Computed values

Ni4GeSi3 (R3) (+1.2% biaxial strain in the (0001) plane) was studied in DFT (LDA), where its DOS within ~0.2 eV of E<sub>F</sub> equals 0.363 states/eV per atom.

TiReS<sub>2</sub>Se<sub>2</sub> (P-6m2) (in the NbReS<sub>2</sub>Se<sub>2</sub> lattice) was studied in rev-vdW-DF2, where its DOS within ~0.2 eV of E<sub>F</sub> equals 0.578 states/eV per atom.

Within PBE+U, CaFe<sub>2</sub>F<sub>8</sub> (I422) is found to have a cell volume per atom of 13.6 A^3/atom.

In<sub>3</sub>Ag<sub>5</sub>O<sub>4</sub> (Cm) was studied in DFT-PBEsol, where its Ag-site bond length averaged over the 2 nearest neighbours equals 2.066 Å.

KCuPbN<sub>2</sub> (P-4m2) was studied in DFT-PBE, where its ρ equals 5.564 g/cm³, its mean nearest-neighbour distance equals 2.402 Å, its a equals 3.961 Å, its c-axis lattice parameter equals 6.426 Å and its Cu-site bond length averaged over the 4 nearest neighbours equals 2.287 Å.

Within revPBE, NiRhCo<sub>2</sub> (P3m1) is found to have a magnetic moment per atom of 1.15 μB/atom.

Within LAK, ZrTa3Nb4N8 (P3m1) (+0.5% biaxial strain in the (0001) plane) is found to have a DOS within ~0.4 eV of E<sub>F</sub> of 0.219 states/eV per atom.

Within DFT-PBE, Ti<sub>2</sub>HgN<sub>2</sub> (P4mm) (remark: doubtful) is found to have a c-axis lattice parameter of 5.582 Å.

A sheet of TaMoS4 (+1% uniaxial strain in its plane, at right angles to a shortest lattice vector) was studied in PBE+SOC, where its computed band gap equals 0.00 eV.

Hg<sub>4</sub>TeO<sub>7</sub> (F-43m) was studied in SevenNet-l3i5 (machine-learned potential), where its cell volume per atom equals 18.4 A^3/atom.

Within PBE+U, Rb<sub>4</sub>SrMn<sub>3</sub>F<sub>12</sub> (R-3m) is found to have a heat of formation of -3.16 eV per atom.

CsLaTi<sub>2</sub>O<sub>6</sub> (P4/mmm) was studied in DFT-PBE, where its a equals 4.028 Å, its c-axis lattice parameter equals 7.926 Å, its ρ equals 5.985 g/cm³ and its mean nearest-neighbour distance equals 2.152 Å.

Within PET-OMat-S (machine-learned potential), HfRuN<sub>2</sub> (P-6m2) (remark: without LO-TO splitting) is found to have a highest-frequency Γ mode without LO–TO splitting of 494 cm-1.

BaSrHf2O6 (P4/mmm) (+2% biaxial strain in the (001) plane) was studied in DFT-PBE, where its m<sub>e</sub>* equals 0.50 m₀.

Within DFT-PBEsol, K4PtNiH4 (P4/mmm) (-2% uniaxial strain along [110]) (remark: without LO-TO splitting) is found to have a highest-frequency Γ mode without LO–TO splitting of 1983 cm-1.

Within DFT-PBEsol, Bi2MnAlO6 (P4/mmm) (at 8 GPa) is found to have a DOS within ~0.2 eV of E<sub>F</sub> of 0.216 states/eV per atom, a spin polarization around the Fermi energy of -27.19 % and a highest spin moment of any atom of 2.672 μB.